* bare Cu(111) slab, Al atom (bonded to 3 F, and to Cu of the surface) of intact adsorbed AlF3, surface coverage 1.14 nm⁻²: PBEsol ΔSCF on r²SCAN+rVV10 geometries (remark: not checked against measurements) ΔBE(Al 2p3/2) vs. Al bonded to 3 F in gas-phase AlF₃, after adding the work function Φ of the adsorbate-free surface -5.13 eV
* reaction Al(acac)(CH3)* → Al(acac)* + CH3* on Mo(321), acac: acetylacetonate: rev-vdW-DF2 (remark: this method puts whole depositions too far uphill) surface reaction energy ΔE, each adsorbate in its own cell -0.58 eV
* the gas-phase dissociation AuF3 → AuF2 + F: ωB97M-V//ωB97X-D3(BJ) (remark: not checked against measurements) energy required to break the bond at T = 0 K 1.73 eV
* dissociative ionization of gaseous Si(SiH₃)Cl₂ by electron impact to give SiCl₂ + SiH₃⁺ + 2 e⁻: r²SCAN-D4//ωB97X-D3(BJ) (remark: not checked against measurements) 0 K thermochemical limit for the reaction 10.02 eV
* α-cristobalite SiO2(101) with 4.9 Si-H per nm², etch step (*O)3SiH + HF(g) + HF(g) → (*O)3SiF + HF(g) + H2(g) (HF replacing H, with a second HF as the proton's relay), in-plane cell area of 1.63 nm²: transition-state theory on RPBE//r²SCAN+rVV10 (remark: r2SCAN+rVV10 missed its lab check on barriers) log10(k/s⁻¹) for barrier crossing from the adsorbed state at 25 °C -11.9
* reaction CH2NH* → CH2* + NH* on Mo/Si-terminated tetragonal MoSi2(110): rev-vdW-DF2 (remark: this method missed its lab check) activation energy (Ea) relative to the adsorbed reactant state 1.39 eV, apparent activation energy relative to the gas-phase reactant -0.77 eV
* W(110) (clean surface), phenol adsorbed, supercell area of 1.13 nm²: r²SCAN+rVV10 μ_cell(after adsorption) − μ_cell(before adsorption), positive for the positive end outward 0.63 e Å, work function change ΔΦ on adsorption -1.02 eV, ΔZPE for adsorption -0.11 eV, harmonic ΔS of adsorption at 250 °C and 1 bar -207 J/(mol K)
* reaction CHOH* → CH* + OH* on Ir(111) precovered with 7.8 CH per nm², A = 1.03 nm²: harmonic transition-state theory on r²SCAN+rVV10//rev-vdW-DF2 (remark: the same calculation in rev-vdW-DF2 missed its lab check on clean surfaces' barriers) lg(k_fwd/s⁻¹) at 200 °C 5.7, lg(k_fwd/s⁻¹) at 300 °C 6.9, lg(k_fwd/s⁻¹) at 400 °C 7.8, log10 of the backward rate constant in site⁻¹ s⁻¹ at 300 °C and unit coverages 5.6
* amorphous Al₂O₃ with 7.2 OH/nm², reaction CHO2* + H* → H2 + CO2* at a full inhibitor layer of HCOOH (bound by HCOOH + OH* → CHO2* + H2O; 4.5 per nm²), supercell area of 1.11 nm²: rev-vdW-DF2//r²SCAN+rVV10 (remark: r2SCAN+rVV10 missed its lab check on layers' densities and losses; one patch of a glass that a learned potential made; the slab has a lower form) largest step barrier relative to a minimum on the path 1.94 eV
* amorphous In-Ga mixed oxide with a molar In-to-Ga ratio of 1:2, O atom (bonded to 3 Ga; 2.57 Å from the defect) at an O vacancy (charge 0; the missing O was bonded to 4 Ga; nearest metals Ga at 1.8 Å, Ga at 2.1 Å, Ga at 2.3 Å, Ga at 2.3 Å and Ga at 3.2 Å): r2SCAN (remark: such values missed their lab check; a learned potential made the glass) ¹⁷O QCC (C_Q) 6.27 MHz, EFG asymmetry parameter η 0.02
* In-Ga-Zn oxide (amorphous, 4:1:1 metal atomic ratio), In atom (bonded to 5 O; 3.99 Å from the defect) at an O vacancy (charge +2; the missing O was bonded to 1 In, 1 Ga and 2 Zn; nearest metals In at 2.3 Å, Zn at 2.4 Å, Zn at 2.5 Å, Ga at 3.1 Å and Zn at 3.2 Å): r2SCAN (remark: not checked against measurements; a learned potential made the glass; includes a lasting rearrangement of the glass; without the cell's charged background, about 0.2 eV higher per unit of positive charge; with the core hole its sign may differ) In 1s XPS binding energy shift (initial-state approximation) referenced to the mean of all In sites in the defect-free film -0.23 eV, initial-state indium 1s core-electron binding energy minus that of the same atom without the defect -0.06 eV
* methyl-terminated OSG (SiCOH) with Me/Si = 1.0 (Si₂₂C₂₂O₃₃H₆₆ cell), reaction Si-CH3 + H2 → Si-H + CH4 of one molecule with one Si-CH3 bond, at a typical Si–C linkage of 1.84 Å, target Si bonded to 3 O and 1 C, leaving C to 3 H and 1 Si, with Si–C–X angles of 111°, 111° and 111°: PBE0-D3(BJ) on r²SCAN+rVV10 geometries (remark: not checked against measurements; the glass is a bond-switching model) energy of the molecular precursor state relative to the gas-phase molecule plus the empty glass -0.12 eV
* the gas-phase reaction Al(C2H5)2Cl → Al(C2H5)2 + Cl: r²SCAN-D4//PBE0-D3(BJ) (remark: not checked against measurements) molar reaction enthalpy at 298 K 505.1 kJ/mol
* monoclinic ZrO₂, titanium at the zirconium position (Ti_Zr), charge +2, spin 1, about C1 symmetry, nucleus: Zr with 7 O at 2.02 to 2.33 Å, 2.33 Å from the atom with the most spin: r²SCAN on HSE06 geometries (remark: hardly checked against measurements for such a metal; a lower, rearranged state exists; the isotropic part lacks core polarization; in a test radical the isotropic part was over 25% off the all-electron value) Zr-91 spin-dipolar hyperfine constant A_dip (A∥ = A_iso + 2A_dip) -0.18 MHz
* amorphous In-Zn mixed oxide with a molar In-to-Zn ratio of 1:3, O atom (bonded to 4 Zn; 2.03 Å from the defect) at interstitial H (charge -1; as a hydroxyl; nearest metals Zn at 2.3 Å, Zn at 2.5 Å, Zn at 2.6 Å, In at 2.7 Å and Zn at 3.0 Å): HSE06 on r²SCAN geometries (remark: such values missed their lab check; a learned potential made the glass; it may ionize in a larger cell; metals trap two of the electrons, and in HSE06 such forms are almost never as stable as charge +1) ¹⁷O QCC (C_Q) -2.55 MHz
* TiO₂ (rutile), (110) film strained 50% of the way to the lattice of SnO2, space group Ima2, the ideal rutile cell's axes a ≤ b: LDA (remark: the same calculation in r2SCAN+rVV10 missed its lab check; the cell is polar, so this may be a frozen ferroelectric's response; its symmetry isn't settled; r2SCAN+rVV10 missed a lab check of how strain shifts anatase's soft mode; undoped rutile TiO2 comes out much too soft) frequency of the soft mode polarized along a 75 1/cm, soft-mode frequency (E ∥ b) 75 1/cm, frequency of the c-polarised soft phonon 39 1/cm, soft-mode fraction of the ionic dielectric tensor component ε_ion,aa 0.19, soft-mode fraction of the ionic dielectric tensor component ε_ion,bb 0.19, soft-mode fraction of the ionic dielectric tensor component ε_ion,cc 0.64
* clean m-HfO₂(001), O atom (in ClMoO2; bonded to Mo, and to Hf of the surface) of reacted MoO2Cl2 (split into ClMoO2 (on Hf and O) and Cl (on Hf)), surface coverage 0.95 nm⁻²: r²SCAN ΔSCF on r²SCAN+rVV10 geometries (remark: not checked against measurements; the surface is metastable, as it has a lower form; other products may be lower) O 1s core-level shift with respect to Mo-bound O in gaseous MoO₂Cl₂ -2.12 eV, initial-state contribution to the O 1s core-level shift relative to O bonded to Mo in gas-phase MoO₂Cl₂ -0.87 eV, final-state contribution to the O 1s core-level shift relative to O bonded to Mo in gas-phase MoO₂Cl₂ -1.25 eV
* In-Ga-Zn oxide (amorphous, 1:2:1 metal atomic ratio), Zn atom (bonded to 4 O; 3.05 Å from the defect) at an O vacancy holding one H (charge -1; as H on metal; the missing O was bonded to 3 Ga; nearest metals In at 1.6 Å, Zn at 1.7 Å, In at 2.6 Å, Ga at 2.7 Å and Zn at 3.9 Å): r2SCAN (remark: not checked against measurements; a learned potential made the glass; metals trap two of the electrons, and in HSE06 such forms are almost never as stable as charge +1; without the cell's charged background, about 0.2 eV higher per unit of positive charge; with the core hole its sign may differ) Zn 1s XPS binding energy shift (initial-state approximation) referenced to the mean of all Zn sites in the defect-free film -0.37 eV, initial-state zinc 1s core-electron binding energy minus that of the same atom without the defect -0.45 eV
* InGaZnO₄ in the amorphous phase, In atom (neighbours O at 2.13, 2.17, 2.18, 2.25, 2.32 and 2.50 Å; nearest metal Zn at 3.06 Å; 4.35 Å from the defect) at an O vacancy (charge +1; the missing O was bonded to 1 In, 1 Ga and 2 Zn; nearest metals Zn at 1.6 Å, Ga at 1.9 Å, Zn at 2.3 Å, In at 3.0 Å and Ga at 3.2 Å): r2SCAN (remark: a learned potential made the glass; the structure isn't a minimum in HSE06; this form is never the stable one in HSE06) s-orbital spin population in the atom's PAW sphere 0.002 electrons, p spin population ρp inside the atom's PAW sphere 0.000 electrons, net spin of d character in the atom's projector augmented-wave sphere 0.000 electrons
* Ru(0001) (clean surface), HfCl4 adsorbed on a full inhibitor layer of methanesulfonic acid (bound by MeSO3H → CH3SO3* + ½ H2; 5.7 per nm²), less one molecule per cell,, supercell area of 1.57 nm²: optB88-vdW//r²SCAN+rVV10 (remark: not checked against measurements; a better pose may have been missed; the inhibitors move aside, over an unknown barrier) molecular adsorption energy (negative if bound) -1.69 eV
* the gas-phase dissociative ionization e⁻ + Al(SH)2 → Al(SH) + SH⁺ + 2 e⁻: B2GP-PLYP-D3(BJ)//ωB97X-D3(BJ) (remark: not checked against measurements) 0 K thermochemical limit for the reaction 12.58 eV
* Rh (space group Fm-3m), cobalt replacing rhodium at the intrinsic stacking fault on the (111) plane: RPBE on r²SCAN geometries (remark: not checked against measurements) ΔE_seg (site adjacent to the fault plane, nearest position, negative = segregation favored) -0.098 eV
* wurtzite-structure GaN with 33.3% of its cation sites occupied by Y, (0001) layer biaxially strained by -2%, one quasi-random Ga₃₂Y₁₆N₄₈ structure, one polar domain: PBEsol (remark: not checked against measurements) 33 component of the piezoelectric stress tensor e 1.31 C m⁻², 31 component of the piezoelectric stress tensor e -0.74 C m⁻², 15 component of the piezoelectric stress tensor e -0.55 C m⁻², e31,f piezoelectric coefficient of a substrate-clamped film -1.42 C m⁻²
* GaFI⁻ + I dissociation channel of electron attachment to an isolated GaFI₂ molecule: B2GP-PLYP-D3(BJ)//ωB97X-D3(BJ) (remark: not checked against measurements) 0 K thermochemical limit for the reaction -0.14 eV